Calculated properties

Formula	Case	Functional	Remark	Formation energy relative to 0.875 perovskite CaTiO3 + 0.125 perovskite CaZrO3 [meV per formula unit]
perovskite CaTiO3:Zr (1 Zr_Ti per 8 f.u.)	unstressed	r2SCAN+rVV10	not checked against measurements	43.6